the Hf-O bond-breaking reaction in aqueous etching of Hf silicate by the F⁻ ion (cluster model Hf(OH)<sub>3</sub>-OSi(OH)<sub>3</sub>) (plus 3 explicit H2O, etchant conc. 1 M, route beginning with attachment of the incoming group to the metal) was studied in r2SCAN-D4/SMD//B3LYP-D4 (remark: this method missed its lab check; includes the metal's uptake of water; the metal may hold too few waters; forms with a further bridge, which can be much lower, were left out), where its Gibbs energy of the reactant complex relative to the separated reactants (25 °C) equals -58.7 kJ/mol and its Gibbs energy of the first transition state relative to the separated reactants (Hf-F forms, 25 °C) equals -21.9 kJ/mol.
Within ωB97M-V/SMD//B3LYP-D4, rupture of the Si–O linkage of Si(OSiH<sub>3</sub>)(OH)F-OSiH<sub>3</sub> (a molecular model of SiO<sub>2</sub>) in water on attack by HO<sub>2</sub>⁻ (whose O–O linkage stays intact) (associative pathway, 3 additional explicit waters, etchant concentration 1 mol/L) (remark: this method missed its lab check) is found to have a Gibbs energy of the reactant complex relative to the separated reactants (25 °C) of -27.8 kJ/mol, a Gibbs energy of the first transition state relative to the separated reactants (Si-O forms, 25 °C) of 7.3 kJ/mol, a Gibbs energy of the intermediate relative to the separated reactants (adduct, 25 °C) of -24.3 kJ/mol, a Gibbs energy of the second transition state relative to the separated reactants (Si-O breaks, 25 °C) of 39.9 kJ/mol and a Gibbs energy of the product complex relative to the separated reactants (25 °C) of 4.2 kJ/mol.
Within LC-ωPBE-D3(BJ)/SMD//B3LYP-D4, the Si–Si bond-breaking reaction of HF<sub>2</sub>⁻ with SiH<sub>3</sub>-SiH<sub>3</sub>, a cluster model for silicon, in water (associative pathway, 4 additional explicit waters, etchant concentration 1 mol/L) (remark: this method missed its lab check) is found to have a Gibbs energy of the reactant complex relative to the separated reactants (25 °C) of 27.9 kJ/mol, a Gibbs energy of the first transition state relative to the separated reactants (Si-F forms, 25 °C) of 72.8 kJ/mol, a Gibbs energy of the first intermediate relative to the separated reactants (adduct, 25 °C) of 64.8 kJ/mol, a Gibbs energy of the second intermediate relative to the separated reactants (with the bond broken and a new group on the center, 25 °C) of 105.7 kJ/mol, a Gibbs energy of the third transition state relative to the separated reactants (2 H transfers, 25 °C) of 110.6 kJ/mol and a Gibbs energy of the product complex relative to the separated reactants (25 °C) of -63.5 kJ/mol.
Within ωB97M-V/C-PCM//B3LYP-D4, the aqueous cleavage of the Ge-O bond of GeH(SiH3)2-OH (a cluster model of SiGe) by HF with H3O⁺ (3 further explicit waters, etchant at 1 mol/L, its parts already together, associative path) (remark: this method missed its lab check; a structure keeps a stray imaginary mode) is found to have a Gibbs energy of the reactant complex relative to the separated reactants (25 °C) of 3.5 kJ/mol.